tetragonal Sc₃NiZn₂ in #123, (110)-oriented surface, 4.6 Å thick | SevenNet-l3i5 (machine-learned potential) | γ_surf 0.83 J m⁻²
tetragonal CaCu₂As₂ in #129, (100)-oriented surface, 6.2 Å thick | SevenNet-0 (machine-learned potential) | γ_surf 0.55 J m⁻²
hexagonal SrPdP in #187, (11-20)-oriented surface, 10.2 Å thick | r²SCAN+D3(BJ)-ATM+SOC | γ_surf 1.28 J m⁻²
tetragonal MnIr₄ in #87, (110)-oriented surface, 4.2 Å thick | SevenNet-l3i5 (machine-learned potential) (remark: not the ground state) | γ_surf 3.02 J m⁻²
tetragonal Ti₄N₃ in #139, (100)-oriented surface, 10.4 Å thick | r²SCAN+D3(BJ) | γ_surf 2.10 J m⁻²
orthorhombic Mg₈Au₃Sn₂ in #65, (010)-oriented surface, 13.7 Å thick | DFT-HSE06 (remark: doubtful: it includes the strain energy of another functional's geometry) | γ_surf 0.84 J m⁻²
tetragonal Fr₂WOCl₅ in #107, (100)-oriented surface, 3.6 Å thick | PET-MAD-S 1.6 (machine-learned potential) | γ_surf 0.22 J m⁻²
trigonal MgBe₂N₂ in #164, (10-11)-oriented surface, 6.8 Å thick | DFT-HSE06 | γ_surf 1.17 J m⁻²
orthorhombic In₃PAs₂ in #44, (100)-oriented surface, 8.5 Å thick | vdW-DF-C09 (remark: doubtful: it includes the strain energy of another functional's geometry) | γ_surf 0.69 J m⁻²
orthorhombic ZrTa₃Ga₂ in #42, (110)-oriented surface, 4.5 Å thick | DFT-HSE06 (remark: doubtful: it includes the strain energy of another functional's geometry) | γ_surf 2.14 J m⁻²
Au2AgZn in R-3m, (11-20) surface, 8.6 Å film | DFT-HSE06 (remark: doubtful: it includes the strain energy of another functional's geometry) | γ_surf 0.88 J m⁻²
MgZrPdAg in F-43m, (110) surface, 4.6 Å film | DFT-HSE06 (remark: doubtful: it includes the strain energy of another functional's geometry) | γ_surf 1.24 J m⁻²
trigonal GaAl₃N₃As in #156, (11-20)-oriented surface, 8.2 Å thick | r²SCAN+D3(BJ)-ATM | γ_surf 0.81 J m⁻²
ZrPt2Si2 in P4/nmm, (100) surface, 5.8 Å film | r²SCAN+SOC (remark: doubtful: it includes the strain energy of another functional's geometry) | γ_surf 1.87 J m⁻²
tetragonal V₈Au in #139, (110)-oriented surface, 12.5 Å thick | DFT-r2SCAN | γ_surf 3.22 J m⁻²
cubic LaYInGa in #216, (110)-oriented surface, 5.3 Å thick | r²SCAN+SOC | γ_surf 0.89 J m⁻²